DFT results

Within LAK on r2SCAN geometries, an O atom (bonded to 2 In and 2 Zn at 2.05 to 2.35 Å) in amorphous indium gallium zinc oxide with an atomic ratio of In:Ga:Zn = 1:1:2 (sample 6, generated by quenching, no defect introduced) (remark: such values missed their lab check; a learned potential made the glass) is found to have a ¹⁷O NMR quadrupolar coupling parameter C_Q of -3.84 MHz.
An O atom (bonded to 2 Ga and 2 Zn; 3.86 Å from the defect) at interstitial H (charge -1; as H on metal; nearest metals Zn at 1.6 Å, Zn at 1.8 Å, In at 2.7 Å, Zn at 3.2 Å and Zn at 3.6 Å) in InGaZnO4 quenched into the amorphous state at 270 K ps⁻¹ was studied in LAK on r2SCAN geometries (remark: such values missed their lab check; a learned potential made the glass; the structure isn't a minimum in HSE06; usually not the lowest form at this charge), where its ¹⁷O NMR quadrupolar coupling parameter C_Q equals -2.71 MHz.
Within r²SCAN, an O atom (bonded to 1 In, 1 Ga and 2 Zn; 3.41 Å from the defect) at an O vacancy (charge 0; the missing O was bonded to 3 In and 1 Ga; nearest metals In at 2.0 Å, In at 2.1 Å, In at 2.3 Å, Ga at 2.6 Å and In at 3.5 Å) in amorphous indium gallium zinc oxide with an atomic ratio of In:Ga:Zn = 5:1:3 (remark: such values missed their lab check; a learned potential made the glass; it may ionize in a larger cell) is found to have a ¹⁷O NMR quadrupolar coupling parameter C_Q of 3.39 MHz and an EFG asymmetry parameter η of 0.33.
An O atom (bonded to 1 In and 3 Zn; 2.80 Å from the defect) at interstitial H (charge +1; as a hydroxyl; nearest metals Ga at 2.4 Å, Ga at 2.4 Å, Zn at 2.4 Å, Ga at 2.7 Å and Zn at 2.9 Å) in amorphous indium gallium zinc oxide with an atomic ratio of In:Ga:Zn = 1:2:1 was studied in HSE06 on r2SCAN geometries (remark: such values missed their lab check; a learned potential made the glass), where its ¹⁷O NMR quadrupolar coupling parameter C_Q equals 1.49 MHz.